r²SCAN with HSE06 band edges predicts that V_{Te} in CuGaTeS in Cc (under the most favorable growth conditions for the defect) (remark: further charges may be stable) has an energy of formation for net charge -4 with the electron chemical potential at the VBM of 7.57 eV.